Computed values

Within DFT-PBEsol, Bi2NiEr2 in #160 is found to have a volume of 24.8 Å³/atom.